First-principles data

AuC18Si17Ta36 (space group P-6m2, no. 187) by DFT-r2SCAN → bulk modulus 235 GPa